DFT results

[HSE06] hexagonal germanium oxide, Hf(Ge)–V(O) pair, charge +1, spin 1/2, about C1 symmetry, nucleus: Ge with 4 O at 1.73 to 1.75 Å, 3.19 Å from the atom with the most spin (remark: this charge is never the stable one): nuclear quadrupole coupling constant C_Q of ⁷³Ge = 9.32 MHz, EFG asymmetry (V_xx − V_yy)/V_zz = 0.81, spin density integrated over the atom's Voronoi cell = 0.013 electrons, N_s↑ − N_s↓ in the atom's PAW sphere = 0.007 electrons, p-orbital spin population in the atom's PAW sphere = 0.008 electrons, d-orbital spin population in the atom's PAW sphere = 0.001 electrons